Simulation summary

Calculations on a self-trapped hole (STH) in silver titanium oxide (Ag2Ti4O9) (space group C2/m, no. 12) with r2SCAN yield a trapping energy of 0.45 eV, a level above valence band of 1.10 eV, a distortion energy of 0.65 eV and a hopping barrier of 0.12 eV.

Calculations on a self-trapped hole (STH) in RhTe6I3 (space group R-3c, no. 167) with r²SCAN+rVV10 (remark: no self-trapped carrier was found) yield a trapping energy of 0.00 eV.

Calculations on a self-trapped hole (STH) in Cu2SiSe3 (space group Cc, no. 9) with r2SCAN (remark: no self-trapped carrier was found) yield a trapping energy of 0.00 eV.

With r2SCAN, we obtain for a self-trapped hole (STH) in Mg2Ge3O8 (space group C2/m, no. 12) a trapping energy of 0.92 eV, a level above valence band of 2.20 eV, a distortion energy of 1.28 eV and a hopping barrier of 0.41 eV.

With r²SCAN+rVV10, we obtain for a self-trapped hole (STH) in Rb2GeS3 (space group C2/m, no. 12) a trapping energy of 0.33 eV, a level above valence band of 1.18 eV and a distortion energy of 0.85 eV.

With r²SCAN+rVV10, we obtain for a self-trapped electron in C28H20Br2HgN8O2 (space group P-1) a trapping energy of 0.29 eV, a level below conduction band of 0.75 eV, a distortion energy of 0.46 eV and a hopping barrier of 0.05 eV.

With r2SCAN, we obtain for a self-trapped hole (STH) in strontium titanium oxide (Sr6TiO8) (space group Fm-3m, no. 225) a trapping energy of 0.67 eV, a level above valence band of 1.78 eV and a distortion energy of 1.11 eV.

Calculations on a self-trapped electron polaron in TiSi2O6 (space group C2/c, no. 15) with r2SCAN yield a trapping energy of 0.75 eV, a level below conduction band of 1.69 eV, a distortion energy of 0.94 eV and a hopping barrier of 0.14 eV.

Calculations on a self-trapped hole (STH) in KCa4(BO3)3 (space group Ama2, no. 40) with r2SCAN yield a trapping energy of 1.16 eV, a level above valence band of 2.51 eV, a distortion energy of 1.35 eV and a hopping barrier of 0.56 eV.

With r2SCAN, we obtain for a self-trapped electron polaron in orthorhombic inverse perovskite Ca3SiO (space group Pnma, no. 62) (remark: no self-trapped carrier was found) a trapping energy of 0.00 eV.

Calculations on a self-trapped hole (STH) in cubic magnesium peroxide with r2SCAN yield a trapping energy of 1.03 eV, a level above valence band of 2.62 eV, a distortion energy of 1.59 eV and a hopping barrier of 0.44 eV.

With r2SCAN, we obtain for a self-trapped hole (STH) in cubic perovskite barium stannate a trapping energy of 0.23 eV, a level above valence band of 0.97 eV and a distortion energy of 0.74 eV.